DFT results

Calculations on trigonal cesium antimony chloride(10-10) in P-3m1 with r2SCAN+rVV10 yield an ionization potential of 5.38 eV.